Simulation summary

With PBE+D3(BJ), we obtain for monoclinic ordered W0.5Mo0.5SSe (Pm) ((001) biaxial strain, ε = -3%) a longest distance from W to its first shell of neighbours of 2.520 Å and a strain normal to the (001) plane of 1.660 %.

Calculations on monoclinic tungsten molybdenum silicide W2MoSi6 (C2/m) (ε_[001] = +1.2%, uniaxial) with PBE yield a longest distance from W to its first shell of neighbours of 2.637 Å and a mean transverse strain of -0.224 %.

With r2SCAN, we obtain for orthorhombic intermetallic TaW (Cmmm) (ε_[010] = -4.5%, uniaxial) a longest distance from W to its first shell of neighbours of 2.832 Å and a mean transverse strain of 1.792 %.

With PBEsol, we obtain for WMo3N4 (P2/m) (+1% uniaxial strain along [010]) a longest distance from W to its first shell of neighbours of 2.159 Å and a mean transverse strain of -0.249 %.